Calculated properties

r²SCAN predicts that F6 Ta1 Tl1 [No. 225] has a compression modulus of 15 GPa. r²SCAN gives Ge1 Ni1 Sc1 [No. 194] a formation energy from the elements of -0.78 eV atom⁻¹.